Relaxed structures from a DFT study of interstitial H in amorphous In-W-Zn oxide (In:W:Zn = 3:1:2)

They can include metastable forms and reference structures, such as a clean host or a free molecule. Learned potentials proposed many of the starting structures, and made any amorphous part.

A periodic cell (HIn30O95W10Zn20, charge +1), relaxed in r2SCAN:
156
Lattice="12.5461 0 0 0 12.5461 0 0 0 12.5461" pbc="T T T"
O 2.537 4.959 0.049
O 11.217 1.521 0.277
O 6.636 3.599 0.432
O 9.657 8.473 0.545
O 7.572 10.873 0.494
O 1.488 1.702 0.621
O 4.202 0.606 0.674
O 12.266 4.338 0.807
In 1.832 8.758 0.811
O 11.471 10.696 0.754
W 5.326 1.964 0.952
O 1.596 11.034 1.042
O 4.738 6.25 1.089
O 4.98 10.456 1.128
O 1.032 6.731 1.225
O 7.269 8.264 1.16
Zn 6.27 5.194 1.447
In 5.034 8.302 1.54
O 9.473 12.469 1.504
O 4.333 3.295 1.625
O 9.365 2.677 1.666
Zn 3.388 5.039 1.935
W 10.439 1.229 2.135
O 12.22 0.252 2.244
In 8.96 7.422 2.207
O 0.04 8.943 2.249
In 6.329 11.744 2.183
W 1.072 2.11 2.343
Zn 9.503 4.46 2.296
O 7.854 5.649 2.421
In 3.177 11.057 2.363
O 6.118 1.373 2.511
O 3.121 8.877 2.518
W 12.369 10.813 2.459
O 1.818 3.703 2.582
O 10.551 6.15 2.726
Zn 12.338 7.084 2.833
O 11.979 2.623 3.052
O 2.062 1.08 3.378
O 4.594 11.911 3.425
O 5.657 7.782 3.482
O 1.291 10.943 3.648
O 3.213 5.826 3.748
O 11.142 10.863 3.717
O 10.089 1.067 3.926
O 9.006 8.641 3.864
O 7.203 11.027 3.917
O 5.807 4.144 4.079
O 9.162 4.081 4.236
Zn 1.607 4.877 4.302
Zn 6.557 9.247 4.273
Zn 5.768 2.196 4.393
In 3.671 7.879 4.408
O 0.073 6.052 4.471
In 7.438 5.245 4.595
In 10.619 5.597 4.889
O 7.414 1.502 5.112
Zn 12.217 2.645 5.145
Zn 4.514 5.146 5.064
O 1.846 8.333 5.312
O 1.552 3.199 5.408
O 4.734 9.572 5.365
In 4.702 11.676 5.434
O 4.355 1.277 5.475
In 9.191 2.431 5.527
O 0.078 0.854 5.636
In 2.168 1.075 5.587
O 8.82 6.523 5.552
In 11.137 11.967 5.638
In 7.969 12.1 5.556
O 10.982 7.878 5.678
W 9.311 8.629 5.652
In 1.394 10.204 5.839
O 9.428 10.44 5.888
O 7.425 8.649 6.027
O 10.944 3.757 6.078
O 4.569 6.849 6.186
Zn 0.702 7.098 6.191
O 2.778 11.673 6.299
O 1.879 5.503 6.377
O 9.634 0.577 6.56
O 4.063 3.981 6.604
O 12.124 10.5 6.661
O 7.272 4.76 6.777
O 6.309 11.657 6.758
In 5.574 8.776 7.097
W 2.335 3.968 7.194
Zn 4.565 1.757 7.362
O 2.537 2.045 7.55
Zn 7.962 6.608 7.54
O 6.275 2.458 7.718
O 9.409 8.079 7.713
O 8.974 2.849 7.894
O 0.521 3.629 8.085
In 4.332 6.144 8.127
O 0.517 7.05 8.147
In 10.908 3.75 8.193
Zn 11.188 7.429 8.33
W 7.32 3.722 8.355
O 6.249 7.298 8.352
O 1.606 9.767 8.444
O 4.747 10.259 8.353
O 1.073 12.354 8.382
In 2.927 11.392 8.604
O 4.588 0.285 8.7
O 7.512 0.241 8.77
In 9.553 0.791 8.809
O 2.732 4.705 8.84
O 7.294 10.07 8.809
In 12.266 10.818 8.828
O 10.243 11.391 8.781
W 6.227 11.544 8.754
O 5.577 4.647 8.934
In 0.755 1.683 8.991
O 8.255 5.378 9.083
O 11.062 5.564 9.156
In 9.291 9.587 9.232
O 11.224 2.003 9.326
Zn 0.657 5.314 9.322
O 3.571 7.374 9.612
H 5.779 5.277 9.714
In 1.607 8.162 9.698
O 11.298 8.93 9.699
O 7.366 3.14 10.165
Zn 6.668 7.397 10.22
Zn 4.191 0.726 10.649
O 2.085 1.397 10.588
O 5.884 11.654 10.623
In 9.584 5.866 10.657
O 8.571 7.778 10.774
O 3.222 11.444 10.839
O 12.307 11.817 10.82
O 1.378 6.393 10.873
O 9.08 0.73 11.036
O 0.503 4.018 11.019
O 5.73 5.877 11.056
Zn 5.815 3.907 11.169
O 6.449 9.069 11.338
O 9.361 10.288 11.324
O 4.484 2.521 11.48
Zn 7.493 12.241 11.526
In 3.781 6.49 11.574
O 0.842 9.015 11.561
In 2.409 3.09 11.721
O 9.758 4.089 11.707
Zn 4.61 10.28 11.691
Zn 11.463 3.112 11.8
In 1.515 12.2 11.818
O 11.446 6.57 11.899
In 11.339 8.96 11.869
In 10.616 12.166 11.954
In 8.37 2.591 12.066
O 3.689 8.482 12.302
W 7.998 9.25 12.299
W 0.42 5.659 12.395
O 6.817 1.179 12.53

A periodic cell (HIn30O95W10Zn20, charge +1), relaxed in HSE06:
156
Lattice="12.5461 0 0 0 12.5461 0 0 0 12.5461" pbc="T T T"
O 2.54 4.976 0.045
O 11.241 1.508 0.276
O 6.643 3.597 0.411
O 7.576 10.859 0.504
O 1.506 1.714 0.644
O 9.658 8.481 0.553
O 4.218 0.623 0.679
O 12.272 4.365 0.823
In 1.823 8.757 0.823
O 11.463 10.706 0.763
W 5.339 1.966 0.941
O 1.595 11.041 1.032
O 4.748 6.262 1.094
O 4.982 10.454 1.135
O 1.015 6.745 1.215
O 7.274 8.261 1.157
Zn 6.294 5.207 1.405
In 5.023 8.308 1.548
O 9.489 12.485 1.51
O 9.396 2.677 1.637
O 4.367 3.295 1.627
Zn 3.406 5.041 1.944
W 10.454 1.237 2.126
O 12.229 0.257 2.237
In 8.962 7.431 2.211
In 6.314 11.732 2.202
Zn 9.482 4.46 2.288
O 0.04 8.966 2.263
W 1.092 2.112 2.355
O 7.854 5.663 2.423
W 12.366 10.825 2.443
In 3.176 11.048 2.35
O 6.131 1.353 2.483
O 3.111 8.884 2.518
O 1.834 3.695 2.592
O 10.54 6.157 2.726
Zn 12.323 7.088 2.828
O 12 2.62 3.038
O 2.062 1.091 3.398
O 4.581 11.884 3.431
O 5.63 7.807 3.48
O 1.3 10.954 3.62
O 11.169 10.883 3.716
O 3.212 5.836 3.76
O 10.102 1.105 3.905
O 8.985 8.631 3.872
O 7.197 11.025 3.919
O 5.828 4.154 4.128
O 9.165 4.07 4.229
Zn 1.601 4.888 4.312
Zn 6.565 9.238 4.297
Zn 5.776 2.196 4.394
In 3.675 7.887 4.418
O 0.057 6.066 4.481
In 7.465 5.238 4.599
In 10.625 5.566 4.867
O 7.424 1.488 5.099
Zn 12.216 2.605 5.141
Zn 4.517 5.163 5.076
O 1.87 8.36 5.333
O 1.537 3.194 5.416
O 4.744 9.571 5.38
In 4.693 11.668 5.438
O 4.353 1.261 5.476
In 9.191 2.412 5.503
O 8.862 6.512 5.531
O 0.088 0.817 5.633
In 2.174 1.079 5.599
In 7.955 12.089 5.551
O 10.979 7.931 5.682
W 9.312 8.617 5.65
In 1.382 10.244 5.732
In 11.136 11.946 5.667
O 9.418 10.423 5.877
O 7.426 8.606 6.041
O 10.937 3.727 6.059
O 4.548 6.857 6.217
Zn 0.723 7.123 6.206
O 2.769 11.665 6.29
O 1.858 5.493 6.38
O 9.624 0.559 6.534
O 4.037 3.962 6.579
O 12.17 10.508 6.662
O 7.29 4.79 6.785
O 6.302 11.667 6.753
In 5.578 8.778 7.101
W 2.333 3.969 7.182
Zn 4.569 1.75 7.359
O 2.529 2.051 7.55
Zn 7.947 6.632 7.554
O 6.272 2.499 7.703
O 9.405 8.082 7.715
O 8.965 2.861 7.88
O 0.527 3.627 8.096
In 10.916 3.727 8.164
In 4.324 6.167 8.156
O 0.509 7.057 8.16
W 7.329 3.737 8.339
O 4.761 10.267 8.346
O 6.229 7.319 8.374
Zn 11.182 7.425 8.353
O 1.097 12.349 8.418
O 1.6 9.774 8.554
In 2.933 11.37 8.602
O 4.589 0.28 8.702
O 7.51 0.24 8.757
In 9.551 0.768 8.788
O 2.739 4.708 8.808
O 7.31 10.095 8.794
In 12.284 10.817 8.833
O 10.264 11.383 8.754
W 6.233 11.547 8.752
O 5.579 4.662 8.916
In 0.766 1.681 8.98
O 8.232 5.386 9.095
O 11.038 5.534 9.134
O 11.229 1.958 9.224
In 9.298 9.601 9.224
Zn 0.638 5.304 9.316
O 3.546 7.354 9.648
H 5.782 5.272 9.695
In 1.592 8.142 9.729
O 11.277 8.931 9.714
O 7.362 3.147 10.138
Zn 6.687 7.365 10.24
Zn 4.161 0.75 10.629
O 2.051 1.414 10.608
In 9.583 5.847 10.645
O 5.903 11.636 10.603
O 8.576 7.745 10.81
O 3.227 11.467 10.846
O 12.302 11.785 10.837
O 1.348 6.371 10.865
O 9.092 0.722 11.028
Zn 5.805 3.893 11.146
O 0.496 4.019 11.05
O 5.712 5.862 11.059
O 6.472 9.064 11.341
O 9.345 10.279 11.317
O 4.457 2.531 11.486
Zn 7.5 12.231 11.537
In 3.794 6.496 11.6
O 0.811 8.971 11.596
In 2.391 3.099 11.743
O 9.742 4.079 11.691
Zn 4.604 10.292 11.7
In 1.51 12.193 11.8
Zn 11.457 3.144 11.872
O 11.439 6.547 11.898
In 11.319 8.963 11.869
In 8.359 2.588 12.026
In 10.624 12.177 11.955
O 3.679 8.483 12.321
W 7.998 9.245 12.305
W 0.415 5.668 12.392
O 6.806 1.198 12.486

A periodic cell (HIn30O95W10Zn20, charge +1), relaxed in r2SCAN:
156
Lattice="12.5461 0 0 0 12.5461 0 0 0 12.5461" pbc="T T T"
O 2.536 5.029 0.01
O 11.207 1.515 0.295
O 6.61 3.61 0.301
O 4.237 0.685 0.458
O 7.527 10.899 0.509
O 1.497 1.779 0.602
O 9.637 8.528 0.573
O 11.47 10.72 0.737
W 5.341 2.054 0.848
O 12.309 4.34 0.837
Zn 6.364 5.434 0.948
In 1.839 8.79 0.856
O 1.6 11.068 1.056
O 4.669 6.331 1.21
O 1.042 6.759 1.243
O 7.23 8.285 1.16
O 4.959 10.503 1.171
O 9.454 12.471 1.543
O 4.308 3.328 1.558
In 5.052 8.363 1.639
O 9.334 2.672 1.652
Zn 3.458 5.04 2.033
W 10.413 1.249 2.139
O 12.207 0.251 2.244
Zn 9.361 4.466 2.232
In 8.948 7.445 2.187
O 0.033 8.972 2.224
In 6.295 11.82 2.188
W 1.097 2.191 2.318
O 7.789 5.688 2.28
O 6.068 1.432 2.434
In 3.148 11.07 2.413
W 12.342 10.863 2.461
O 1.85 3.773 2.604
O 3.134 8.897 2.583
O 10.53 6.154 2.677
Zn 12.318 7.139 2.839
O 11.989 2.647 3.013
O 2.051 1.122 3.346
O 4.537 12.026 3.415
O 5.693 7.706 3.579
O 11.117 10.867 3.718
O 1.267 10.955 3.661
O 10.115 1.129 3.945
O 3.222 5.822 3.861
O 8.815 8.656 3.851
O 7.093 11.053 3.943
O 9.038 4.124 4.194
O 5.774 4.161 4.255
Zn 1.59 4.881 4.346
Zn 6.6 9.22 4.303
Zn 5.732 2.209 4.368
In 7.36 5.393 4.503
O 0.063 6.088 4.464
In 3.666 7.864 4.458
In 10.633 5.502 4.758
O 7.4 1.482 4.988
Zn 12.186 2.547 5.083
Zn 4.495 5.166 5.229
O 1.834 8.35 5.32
O 4.734 9.567 5.341
O 1.526 3.157 5.412
In 4.709 11.673 5.405
O 4.339 1.284 5.48
In 9.103 2.486 5.521
O 8.931 6.514 5.499
O 10.975 8.074 5.508
O 0.082 0.779 5.582
In 2.166 1.039 5.562
W 9.297 8.675 5.612
In 7.925 12.126 5.553
In 11.089 11.962 5.676
In 1.352 10.225 5.815
O 9.372 10.492 5.843
O 10.96 3.728 5.966
O 7.414 8.593 6.109
Zn 0.738 7.091 6.201
O 2.784 11.647 6.29
O 1.786 5.429 6.416
O 4.457 6.883 6.378
O 9.583 0.621 6.574
O 4.006 4.001 6.735
O 12.1 10.49 6.683
O 6.279 11.677 6.765
O 7.097 5.126 6.882
In 5.521 8.75 7.091
W 2.242 3.874 7.218
Zn 4.568 1.736 7.368
O 2.506 1.993 7.535
O 6.303 2.521 7.501
Zn 8.541 6.417 7.482
O 8.871 3.135 7.689
O 9.537 8.115 7.667
H 6.462 6.568 7.898
O 0.45 3.55 8.094
In 10.852 3.739 8.097
O 0.576 7.075 8.151
W 7.12 3.839 8.327
In 4.155 6.028 8.284
O 4.735 10.244 8.35
O 1.046 12.36 8.333
Zn 11.29 7.501 8.361
O 6.112 7.279 8.478
O 1.606 9.779 8.512
In 2.913 11.419 8.605
O 4.582 0.299 8.723
O 7.454 0.272 8.778
In 9.489 0.75 8.79
O 7.313 10.079 8.771
In 12.261 10.824 8.845
O 10.226 11.362 8.756
W 6.213 11.522 8.758
O 2.606 4.62 8.91
O 5.532 4.624 9.009
In 0.638 1.627 9.065
O 11.046 5.573 9.061
O 11.103 1.996 9.23
O 8.209 5.558 9.194
Zn 0.606 5.287 9.316
In 9.289 9.56 9.274
O 3.539 7.308 9.771
In 1.608 8.186 9.773
O 11.321 8.951 9.752
O 7.418 3.129 10.036
Zn 6.927 7.056 10.253
O 2.062 1.417 10.579
O 5.878 11.598 10.623
Zn 4.177 0.745 10.696
In 9.702 5.877 10.684
O 1.207 6.408 10.842
O 8.692 7.824 10.764
O 3.198 11.454 10.833
O 12.314 11.947 10.787
Zn 5.764 4.035 10.94
O 9.079 0.725 11.007
O 0.463 4.012 11.027
O 6.508 9.026 11.293
O 9.327 10.346 11.329
O 4.483 2.63 11.372
O 5.929 5.937 11.455
Zn 7.49 12.231 11.515
In 2.418 3.166 11.632
O 0.84 9.042 11.611
O 9.754 4.1 11.74
In 3.9 6.553 11.712
Zn 4.588 10.314 11.724
In 1.52 12.236 11.838
Zn 11.465 3.147 11.909
In 11.337 8.934 11.928
In 10.608 12.174 11.947
In 8.344 2.603 11.963
O 11.406 6.573 11.988
W 7.971 9.29 12.298
W 0.444 5.681 12.421
O 3.705 8.558 12.362
O 6.836 1.197 12.47

A periodic cell (HIn30O95W10Zn20, charge +1), relaxed in HSE06:
156
Lattice="12.5461 0 0 0 12.5461 0 0 0 12.5461" pbc="T T T"
O 2.526 5.047 0.004
O 11.23 1.497 0.297
O 6.621 3.611 0.281
O 4.254 0.708 0.444
O 7.536 10.888 0.515
O 1.515 1.791 0.631
O 9.632 8.514 0.58
W 5.356 2.058 0.83
O 12.302 4.366 0.842
O 11.455 10.713 0.765
In 1.825 8.79 0.868
Zn 6.362 5.425 0.956
O 1.596 11.077 1.046
O 4.675 6.34 1.212
O 1.014 6.77 1.226
O 7.23 8.286 1.158
O 4.959 10.511 1.173
O 9.377 2.681 1.631
O 4.342 3.33 1.552
In 5.037 8.374 1.634
O 9.467 12.492 1.56
Zn 3.472 5.045 2.041
W 10.432 1.26 2.138
O 12.214 0.253 2.245
Zn 9.334 4.463 2.246
In 8.935 7.445 2.198
In 6.281 11.807 2.209
W 1.121 2.19 2.335
O 7.78 5.696 2.309
O 0.041 8.992 2.253
O 6.078 1.408 2.397
In 3.145 11.068 2.397
W 12.341 10.87 2.46
O 1.869 3.765 2.612
O 3.12 8.912 2.573
O 10.512 6.16 2.691
Zn 12.295 7.139 2.833
O 12.015 2.644 3.002
O 2.058 1.13 3.369
O 4.53 11.988 3.428
O 5.649 7.761 3.56
O 1.278 10.97 3.641
O 11.144 10.886 3.729
O 10.132 1.171 3.931
O 3.221 5.84 3.868
O 8.805 8.64 3.863
O 7.103 11.057 3.94
O 9.048 4.11 4.205
O 5.792 4.174 4.278
Zn 1.584 4.895 4.346
Zn 6.601 9.225 4.321
Zn 5.741 2.214 4.377
In 7.394 5.359 4.545
O 0.049 6.1 4.472
In 3.665 7.885 4.452
In 10.642 5.477 4.751
O 7.412 1.476 4.983
Zn 12.184 2.51 5.078
Zn 4.501 5.191 5.229
O 1.859 8.378 5.338
O 1.514 3.155 5.416
O 4.734 9.572 5.362
In 4.694 11.666 5.42
O 4.336 1.27 5.482
In 9.109 2.468 5.519
O 8.964 6.504 5.501
O 10.969 8.124 5.509
In 7.915 12.122 5.549
O 0.09 0.75 5.599
In 2.169 1.046 5.576
W 9.297 8.674 5.614
In 1.346 10.258 5.739
In 11.091 11.942 5.716
O 9.364 10.485 5.83
O 10.965 3.705 5.95
O 7.413 8.576 6.114
Zn 0.765 7.113 6.207
O 2.771 11.647 6.293
O 1.778 5.426 6.408
O 4.444 6.889 6.401
O 9.575 0.603 6.567
O 3.985 3.97 6.691
O 12.144 10.497 6.692
O 6.275 11.696 6.764
O 7.081 5.164 6.874
In 5.523 8.745 7.087
W 2.25 3.883 7.193
Zn 4.574 1.725 7.368
O 2.49 2.001 7.54
O 6.301 2.555 7.494
Zn 8.534 6.433 7.483
O 8.857 3.208 7.639
O 9.537 8.122 7.663
H 6.445 6.576 7.913
O 0.456 3.561 8.097
In 10.856 3.717 8.07
O 0.573 7.081 8.153
W 7.123 3.863 8.306
In 4.153 6.053 8.304
O 4.755 10.25 8.337
Zn 11.288 7.496 8.374
O 1.067 12.343 8.396
O 6.108 7.295 8.485
O 1.61 9.778 8.605
In 2.923 11.394 8.61
O 4.583 0.293 8.728
O 10.244 11.316 8.728
O 7.463 0.266 8.774
In 9.51 0.681 8.796
O 7.332 10.103 8.764
W 6.225 11.522 8.757
O 2.617 4.632 8.864
In 12.279 10.806 8.862
In 0.668 1.64 9.024
O 5.534 4.645 8.981
O 11.025 5.551 9.031
O 11.114 1.947 9.126
O 8.195 5.568 9.192
Zn 0.594 5.276 9.3
In 9.292 9.542 9.286
O 3.518 7.29 9.801
In 1.594 8.162 9.799
O 11.309 8.936 9.768
O 7.413 3.145 9.999
Zn 6.93 7.044 10.26
O 2.018 1.431 10.604
O 5.894 11.577 10.603
Zn 4.142 0.776 10.677
In 9.707 5.864 10.661
O 1.177 6.386 10.827
O 8.701 7.805 10.774
O 3.198 11.476 10.836
O 12.289 11.873 10.821
Zn 5.754 4.038 10.916
O 9.097 0.709 11.004
O 0.462 4.012 11.053
O 6.539 9.023 11.296
O 9.329 10.331 11.336
O 4.455 2.655 11.372
O 5.907 5.933 11.451
Zn 7.492 12.223 11.523
O 0.813 8.997 11.642
In 2.399 3.169 11.664
O 9.749 4.074 11.681
In 3.903 6.56 11.733
Zn 4.57 10.335 11.734
In 1.501 12.217 11.811
In 8.334 2.605 11.911
Zn 11.46 3.155 11.947
In 11.318 8.931 11.93
O 11.396 6.55 11.975
In 10.607 12.169 11.977
W 7.976 9.284 12.309
O 6.828 1.224 12.412
W 0.434 5.684 12.412
O 3.695 8.562 12.375

A periodic cell (HIn30O95W10Zn20, charge -1), relaxed in r2SCAN:
156
Lattice="12.5461 0 0 0 12.5461 0 0 0 12.5461" pbc="T T T"
W 0.713 5.733 0.044
O 3.699 8.39 0.084
O 11.459 1.407 0.176
O 6.72 3.599 0.156
O 11.619 6.986 0.214
O 4.384 0.612 0.361
O 12.286 4.342 0.418
O 9.575 8.688 0.511
O 7.483 10.991 0.509
O 1.625 2.027 0.695
W 5.472 2.008 0.735
Zn 6.576 5.461 0.714
O 11.441 10.695 0.874
In 1.871 8.727 1.081
O 1.646 10.987 1.112
O 7.226 8.342 1.192
O 9.624 2.861 1.345
O 4.833 6.177 1.315
O 4.944 10.414 1.29
O 9.506 0.102 1.457
O 4.425 3.278 1.462
O 1.257 6.662 1.52
In 5.117 8.244 1.809
W 10.574 1.385 1.99
In 9.006 7.518 2.123
Zn 9.319 4.478 2.242
O 7.834 5.752 2.152
In 6.329 11.766 2.195
O 12.199 0.201 2.301
O 6.145 1.382 2.325
O 0.093 8.961 2.343
W 1.391 2.437 2.398
W 12.357 10.898 2.54
In 3.209 11.037 2.486
O 2.128 4.029 2.622
Zn 4.281 4.827 2.653
O 10.501 6.169 2.737
O 3.252 8.848 2.789
O 12.209 2.741 2.872
Zn 12.254 7.15 2.916
O 2.217 1.204 3.37
O 4.615 12.028 3.461
O 10.178 1.478 3.748
O 5.899 7.473 3.743
O 1.339 10.98 3.699
O 11.159 10.848 3.829
O 8.944 8.571 3.91
O 7.205 10.904 3.862
O 5.669 4.152 4.047
O 8.872 4.178 4.139
O 3.46 5.801 4.132
Zn 1.682 5.046 4.337
In 7.233 5.581 4.306
Zn 5.709 2.18 4.373
Zn 6.65 9.14 4.369
O 0.011 6.037 4.493
In 3.681 7.808 4.665
O 7.393 1.365 4.785
In 10.528 5.495 4.814
Zn 12.155 2.564 5.1
O 1.483 3.217 5.311
In 9.006 2.478 5.4
O 1.778 8.297 5.363
O 4.791 9.536 5.356
O 0.073 0.767 5.534
O 4.303 1.274 5.491
O 8.818 6.496 5.549
In 4.661 11.672 5.462
In 7.931 12.03 5.465
In 2.149 1.109 5.583
Zn 4.794 5.131 5.585
O 11.03 7.927 5.67
W 9.34 8.553 5.707
In 1.4 10.204 5.766
In 11.131 11.89 5.795
O 10.834 3.686 5.907
O 9.384 10.372 5.896
Zn 0.54 7.138 6.25
O 7.412 8.537 6.156
O 2.739 11.665 6.328
O 9.557 0.545 6.364
O 1.841 5.578 6.357
O 4.439 6.952 6.545
O 6.762 5.006 6.589
O 3.907 3.826 6.675
O 12.171 10.405 6.689
O 6.294 11.661 6.697
W 2.139 4.015 7.163
In 5.565 8.772 7.196
O 6.297 2.448 7.263
Zn 4.472 1.844 7.39
Zn 7.803 6.653 7.433
O 2.392 2.029 7.586
O 8.798 2.886 7.572
O 9.431 8.074 7.731
O 0.373 3.662 7.827
In 10.682 3.684 8.099
W 7.075 3.794 8.143
O 0.452 7.041 8.206
O 4.713 10.295 8.312
In 4.306 6.13 8.461
O 6.177 7.316 8.545
Zn 11.101 7.33 8.512
O 7.479 0.302 8.641
In 9.504 0.734 8.636
O 1.606 9.685 8.571
O 10.236 11.321 8.588
In 2.894 11.354 8.621
O 1.023 12.282 8.555
O 4.538 0.301 8.662
O 8.306 5.254 8.7
W 6.187 11.618 8.714
O 11.239 1.798 8.803
O 2.573 4.738 8.825
O 7.235 10.131 8.762
In 12.242 10.698 8.831
O 5.468 4.498 8.92
In 0.791 1.692 9.038
O 11.012 5.451 9.091
In 9.24 9.614 9.245
Zn 0.474 5.133 9.279
In 1.51 8.064 9.8
O 11.252 8.883 9.822
O 7.307 3.054 9.859
O 3.408 7.185 10
Zn 6.655 7.458 10.355
O 0.683 3.326 10.488
In 9.373 5.585 10.599
O 5.909 11.771 10.561
O 2.185 1.012 10.721
O 8.398 8.268 10.721
Zn 4.224 0.532 10.785
O 9.174 0.712 10.849
Zn 5.793 4.003 10.829
O 3.282 11.118 10.831
O 9.994 3.542 10.857
O 0.663 6.291 10.864
O 12.199 11.362 10.931
O 4.521 2.604 11.302
O 9.189 10.558 11.303
O 5.941 5.948 11.366
Zn 7.601 12.204 11.421
In 2.485 2.943 11.518
O 6.221 9.137 11.49
Zn 11.64 2.919 11.553
In 8.42 2.585 11.716
O 0.984 8.907 11.72
In 1.517 11.777 11.697
In 3.983 6.475 11.898
Zn 4.557 10.118 11.859
In 11.44 9.078 11.954
In 10.572 12.15 11.967
O 6.953 1.217 12.34
O 2.437 4.991 12.287
W 7.91 9.362 12.269
H 10.799 6.554 12.432

A periodic cell (HIn30O95W10Zn20, charge -1), relaxed in HSE06:
156
Lattice="12.5461 0 0 0 12.5461 0 0 0 12.5461" pbc="T T T"
W 0.676 5.738 0.032
O 6.776 3.569 0.092
O 3.708 8.367 0.12
O 11.502 1.369 0.185
O 11.579 6.956 0.229
O 4.357 0.636 0.322
O 12.3 4.334 0.428
O 9.555 8.655 0.519
O 7.497 10.979 0.505
O 1.694 2.03 0.737
W 5.518 1.972 0.659
Zn 6.56 5.397 0.706
O 11.443 10.657 0.89
In 1.882 8.709 1.104
O 1.668 10.966 1.106
O 7.223 8.366 1.227
O 4.839 6.145 1.332
O 4.957 10.388 1.314
O 9.525 0.124 1.445
O 9.733 2.868 1.415
O 4.576 3.213 1.539
O 1.231 6.652 1.506
In 5.121 8.207 1.831
O 6.415 1.218 2.013
W 10.614 1.375 1.983
Zn 9.281 4.485 2.226
O 7.813 5.759 2.15
In 8.977 7.523 2.152
In 6.351 11.696 2.227
O 12.22 0.161 2.286
W 1.472 2.434 2.431
O 0.114 8.957 2.352
W 12.378 10.882 2.541
In 3.236 11.031 2.478
O 2.212 4.015 2.66
Zn 4.316 4.797 2.706
O 10.475 6.177 2.725
O 3.265 8.85 2.796
O 12.286 2.706 2.864
Zn 12.229 7.143 2.89
O 2.246 1.195 3.414
O 4.626 12.037 3.46
O 1.366 10.972 3.675
O 10.254 1.424 3.756
O 5.918 7.467 3.756
O 11.21 10.836 3.842
O 8.956 8.584 3.925
O 7.218 10.887 3.895
O 5.677 4.211 4.149
O 8.854 4.19 4.132
O 3.44 5.86 4.138
Zn 1.672 5.068 4.344
In 7.246 5.617 4.332
Zn 6.67 9.122 4.404
O 12.529 6.056 4.486
O 7.395 1.368 4.745
In 3.644 7.853 4.678
In 10.533 5.454 4.768
Zn 5.764 2.382 4.916
Zn 12.179 2.493 5.024
In 9.033 2.454 5.318
O 1.48 3.2 5.315
O 4.798 9.549 5.347
O 1.774 8.354 5.403
O 8.901 6.521 5.522
In 4.656 11.683 5.46
In 7.915 12.042 5.47
O 0.101 0.72 5.554
In 2.159 1.114 5.643
O 4.285 1.251 5.608
Zn 4.755 5.253 5.612
O 11.068 8.044 5.686
W 9.373 8.561 5.71
In 1.375 10.264 5.727
O 10.862 3.634 5.814
In 11.118 11.888 5.803
O 9.371 10.377 5.892
O 7.416 8.507 6.187
Zn 0.533 7.183 6.259
O 9.543 0.541 6.386
O 1.766 5.574 6.36
O 2.746 11.652 6.35
O 3.855 3.859 6.607
O 6.733 5.175 6.557
O 4.356 7.019 6.595
O 12.196 10.455 6.721
O 6.284 11.707 6.699
O 6.226 2.626 7.056
W 2.13 4.025 7.144
In 5.538 8.789 7.183
O 8.746 3.068 7.41
Zn 7.766 6.766 7.431
Zn 4.463 1.845 7.506
O 2.397 2.056 7.629
O 9.444 8.085 7.729
O 0.363 3.624 7.816
In 10.706 3.632 7.967
W 7.077 3.895 8.049
O 0.43 7.042 8.222
O 4.731 10.331 8.291
In 4.282 6.174 8.499
Zn 11.087 7.31 8.531
O 6.11 7.386 8.582
O 10.267 11.264 8.614
O 1.042 12.285 8.592
O 4.556 0.318 8.743
O 7.471 0.339 8.654
In 9.521 0.627 8.661
O 11.193 1.773 8.734
O 8.186 5.341 8.7
O 1.608 9.687 8.682
O 7.297 10.17 8.712
In 2.904 11.34 8.656
W 6.216 11.608 8.719
O 5.433 4.519 8.846
O 2.548 4.748 8.786
In 12.273 10.689 8.865
In 0.769 1.69 9.034
O 10.947 5.391 8.982
Zn 0.417 5.104 9.244
In 9.26 9.581 9.278
O 7.28 3.08 9.704
In 1.47 8.024 9.83
O 11.254 8.86 9.862
O 3.353 7.147 10.05
Zn 6.649 7.43 10.38
O 0.643 3.29 10.485
O 5.937 11.642 10.533
In 9.388 5.569 10.562
O 2.165 1.023 10.739
O 8.38 8.276 10.735
Zn 4.221 0.554 10.789
Zn 5.762 4.002 10.751
O 0.57 6.232 10.846
O 9.218 0.667 10.854
O 9.969 3.53 10.876
O 3.284 11.125 10.856
O 12.231 11.341 10.966
O 4.46 2.686 11.303
O 9.192 10.536 11.323
O 5.895 5.92 11.358
Zn 7.616 12.165 11.429
In 8.35 2.551 11.528
In 2.439 2.951 11.518
O 6.226 9.097 11.539
Zn 11.607 2.905 11.581
In 1.536 11.814 11.719
O 0.96 8.775 11.773
O 6.785 1.264 11.927
In 3.966 6.458 11.936
Zn 4.56 10.105 11.879
In 11.438 9.043 11.984
In 10.597 12.115 11.996
O 2.397 5.011 12.273
W 7.908 9.345 12.287
H 10.766 6.534 12.438
